First-principles data

Ti3AlB4 [Pmmm] by r2SCAN-L (remark: doubtful: it includes the strain energy of another functional's geometry) → energy of formation -0.86 eV per atom
rhombohedral As₂B₃In₂Sb₃ [R3m] by SG4 → theoretical band gap 0.00 eV
tetragonal AsLaOPt [P4/nmm] by GGA-PBEsol → volume 18.1 Å³ per atom
rhombohedral Cu₂SnSr [R3̄m] by GGA-PBEsol → lowest optical phonon at the zone centre (negative if imaginary) 53.88 cm⁻¹, resistivity from phonons at 300 K (in the basal plane) 13.70 μΩ cm, resistivity from phonons at 300 K (along c) 44.30 μΩ cm, electron-phonon coupling constant λ 0.359, electrons' mean free path at 300 K 10.54 nm
CdSn2ZnO4 [Pm] by HSE → energy of formation -1.18 eV per atom
tetragonal AuNiRh₄ [P4/mmm] by HISS → density of states within about 0.2 eV of the Fermi level 0.830 states/eV per atom
tetragonal C₃Cr₄NTi₄ [I4mm] by MACE-MPA-0 (machine-learned potential) → transverse speed of sound in a polycrystal 5.110 km/s, elastic Debye temperature 764.1 K
Cu2CdGeS2Se2 [Fmm2] by GGA-PBEsol → bulk modulus 73 GPa
hexagonal Pd₅Ru [P6̄2m], +1.5% uniaxial strain along [11-20] by r²SCAN (remark: without LO-TO splitting) → top optical phonon 220 cm⁻¹
triclinic AlBr₂I [P1̄], at 2 GPa by PET-OMat-S+D3(BJ) (machine-learned potential) → volume 29.3 Å³ per atom
KHI2 [I4/mcm], +3% biaxial strain in the (001) plane by GGA-PBEsol (remark: without LO-TO splitting) → top optical phonon 860 cm⁻¹
tetragonal PdV₈ [I4/mmm], at 4.5 GPa by r²SCAN (remark: without LO-TO splitting) → top optical phonon 342 cm⁻¹
tetragonal AgAlHg₂Te₄ [I4̄2m] by PET-OMat-S+D3(BJ) (machine-learned potential) → energy of formation -0.18 eV per atom
tetragonal CNNbV [P4/nmm] by vdW-DF-C09 (remark: doubtful: it includes the strain energy of another functional's geometry) → energy of formation -1.01 eV per atom
Pd [Fm-3m], +1.5% biaxial strain in the (111) plane, other dimensions held by r²SCAN → mean distance to the nearest neighbour 2.778 Å, shortest distance from Pd to its first shell of neighbours 2.778 Å, longest distance from Pd to its first shell of neighbours 2.805 Å
ZnSiAs2 [Pna21] by optB88-vdW → theoretical band gap 1.22 eV [experiment: ZnSiAs2 (chalcopyrite, I-42d): band gap = 1.7 eV (298 K)]
tetragonal C₃Hf₂Ti [I4/mmm] by PET-OMAD-S (machine-learned potential) → volume 11.6 Å³ per atom
cubic AgCuSnZr [F4̄3m] by GGA-PBEsol → energy of formation -0.11 eV per atom
orthorhombic N₄NbRuTa₂ [Pmm2] by PET-OMat-S (machine-learned potential) → lowest optical phonon at the zone centre (negative if imaginary) -188.8 cm⁻¹
orthorhombic CMgScSnTi [Pmmm], +0.75% uniaxial strain along [010] by PBEsol+DMFT → largest lasting moment of a d shell in the paramagnet 0.343 μB, largest instantaneous moment of a d shell 1.628 μB, mass enhancement of the quasiparticles 1.302
cubic AlMn₄Nb [F4̄3m] by MS-B86bl → net moment 0.53 μB per atom
hexagonal Sc₂Zn₆Zr [P6/mmm] by r²SCAN → density 6.208 g/cm³, mean distance to the nearest neighbour 2.643 Å, lattice constant a 7.470 Å, lattice constant c 3.174 Å, mean distance from the Zr site to its 14 nearest neighbours 2.985 Å
orthorhombic Ag₃AuLa₂ [Pmm2] by GGA-PBEsol → volume 23.6 Å³ per atom
monoclinic CoFe₂Pt₃ [P2/m] by WC → net moment 1.50 μB per atom